Simulation summary

According to HLE16, a (10-10)-oriented surface of RbTlI2 in R-3m (4.3 Å slab) has an ionization energy of 6.5 eV.

At the HSE12s level, a freestanding sheet of AlPSiS (remark: doubtful) shows an ionization energy of 6.8 eV.

At the HISS level, a (0001)-oriented surface of CmCl3 in P63/m (8.2 Å slab) shows an ionization energy of 8.4 eV.

At the SOGGA level, the (001) surface of NaMoF6 in Fm-3m (4.2 Å film) shows an ionization energy of 5.1 eV.

According to HSEsol, a (1 0 0)-oriented surface of IrSiTe in P21/c (17.3 Å slab) has an ionization energy of 5.5 eV.

At the PBEsol level, the (100) surface of BaMgBiF in P4/nmm (9.3 Å film) shows an ionization energy of 3.2 eV.

According to LDA, a freestanding sheet of Ag2HfCl6 in P-31m (3-layer slab) (remark: doubtful: the cell may not be fully relaxed) has an ionization energy of 7.1 eV.

According to HSEsol, a (0 1 0)-oriented surface of CsRb2LaF6 in C2/m (7.0 Å slab) has an ionization energy of 7.9 eV.

At the r2SCAN+D3(BJ) level, a (0 1 0)-oriented surface of CuBiO2 in C2/m (3.6 Å slab) shows an ionization energy of 4.8 eV.

According to r²SCAN, a (1 0 0)-oriented surface of Zn3SSe2 in I-4m2 (3.9 Å slab) has an ionization energy of 6.0 eV.

According to mTASK, a (1 1 1)-oriented surface of vacancy-ordered double perovskite cesium zirconium chloride (12.0 Å slab) has an ionization energy of 7.4 eV.

According to WC, a (11-20)-oriented surface of ordered In0.5Ga0.5P in R-3m (4.0 Å slab) has an ionization energy of 4.7 eV.

At the r2SCAN+D3(BJ)-ATM level, a (1 0 0)-oriented surface of YTaN2O in Pnma (11.4 Å slab) shows an ionization energy of 5.7 eV.

At the N12 level, a sheet of ScSbSe2Te in Cm (2 layers) (remark: doubtful) shows an ionization energy of 3.7 eV.

According to r²SCAN, the (110) surface of Gd3CuO6 in P-1 (5.9 Å film) has an ionization energy of 5.6 eV.

At the vdW-DF-cx level, a freestanding sheet of lead(II) oxide (PbO) in P63mc (4-layer slab) (remark: doubtful) shows an ionization energy of 3.9 eV.

According to HSE06, a sheet of Cu2MoSe4 in I-42m (3 layers) has an ionization energy of 5.9 eV.

At the HISS level, a (11-20)-oriented surface of YAgOSe in R-3m (7.9 Å slab) shows an ionization energy of 5.9 eV.

At the LDA level, a (0 1 0)-oriented surface of SrTaF7 in P21/m (10.8 Å slab) shows an ionization energy of 9.4 eV.

Experimentally, AgCl (Fm-3m) has an ionisation energy of 7.55 eV (UPS). At the PBEsol level, a (1 1 0)-oriented surface of silver chloride (AgCl) in P42/mnm (22.5 Å slab) (remark: doubtful: the cells may differ in a second way, such as a distortion that only some of them made, so their differences needn't come from the stated change) shows an ionization energy of 6.0 eV.

At the r2SCAN+rVV10 level, the neutral selenium vacancy (next to 1 Al) in a sheet of InAlSe3 (simulation box of 45 atoms) (remark: doubtful) shows an ionization energy of 6.4 eV.

At the HSE06 level, a (1 0 0)-oriented surface of ordered Ga0.6Al0.4P in C2 (4.3 Å slab) shows an ionization energy of 5.3 eV.

According to LDA, a freestanding sheet of nickel dioxide (NiO2) in R-3m (2-layer slab) has an ionization energy of 8.2 eV.

According to HISS, a (1 0 0)-oriented surface of palladium tetrafluoride (PdF4) in Fdd2 (11.5 Å slab) has an ionization energy of 11.0 eV.

At the r²SCAN level, a (11-20)-oriented surface of TlAsTe2 in R3m (4.2 Å slab) shows an ionization energy of 5.1 eV.

At the r²SCAN level, the neutral chlorine vacancy in a sheet of CaPb2O2Cl2 (simulation box of 35 atoms) (remark: doubtful) shows an ionization energy of 3.9 eV.

According to vdW-DF2, the (11-20) surface of B4P2AsSb in R3m (8.4 Å film) has an ionization energy of 5.4 eV.

According to vdW-DF3-opt1, a (0 0 1)-oriented surface of BaSiSe3 in C2/m (5.3 Å slab) has an ionization energy of 5.4 eV.

At the mTASK level, a (0001)-oriented surface of lutetium oxide (Lu2O3) in R-3c (9.8 Å slab) shows an ionization energy of 2.9 eV.

According to HSE06, a (1 0 0)-oriented surface of VAlO3 in P21/m (4.9 Å slab) (remark: not the ground state) has an ionization energy of 5.9 eV.

At the rev-vdW-DF2 level, a freestanding sheet of HfPt4S2Se8 shows an ionization energy of 5.5 eV.

At the r2SCAN+rVV10 level, a sheet of CdAt2 in R-3m (2 layers) shows an ionization energy of 6.0 eV.